Calculated properties

Cs₂InBiF₆ (Fm-3m) by AM05 => electron effective mass 0.45 electron masses
In5GaSe6, sheet, +1.5% biaxial strain in its plane by GLLB-SC => electron effective mass 0.19 electron masses
GeSi₂O₆ (C2), uniaxially strained by +1% along [001] by DFT (PBE) => electron effective mass 0.63 electron masses
Zn₈S₂Se₃Te₃ (Pm) by DFT (PBE) => electron effective mass 0.10 electron masses
MgAg₆Cl₈ (Fm-3m) by DFT (PBEsol) => electron effective mass 0.28 electron masses
NaCa₂Ta₃O₁₀ (P4/mmm) by DFT (PBE) => electron effective mass 0.43 electron masses
Cd5Se4Te (I-4m2) by DFT (r2SCAN) => electron effective mass 0.08 electron masses
MgZn₃O₄ (Pmm2), uniaxially strained by -0.8% along [100] by DFT (PBEsol) => electron effective mass 0.21 electron masses
AlBN₂ (Pmm2) by rev-vdW-DF2 => electron effective mass 0.48 electron masses
HfZr₂TiO₈ (C222), under biaxial strain of -1% in the (001) plane by DFT (PBEsol) => electron effective mass 0.81 electron masses
Na₂Cd₃Se₄ (P-43m) by optB88-vdW => electron effective mass 0.10 electron masses
BaSrNF (R3m) by PBE+SOC (remark: doubtful) => electron effective mass 0.68 electron masses
InGaAl₂O₆ (R3) by DFT (PBE) => electron effective mass 0.28 electron masses
LaGaO₃ (Imma), uniaxially strained by +1.5% along [001] by LDA (VWN) => electron effective mass 0.40 electron masses
Sc₄Al₃N₇ (R-3m), under biaxial strain of -1% in the (0001) plane by DFT (PBEsol) => electron effective mass 0.31 electron masses
CdZn₃S₂Se₂ (Cmm2), (100) plane strained biaxially by +2.4%, remaining dimensions unchanged by PBEsol+D3 => electron effective mass 0.12 electron masses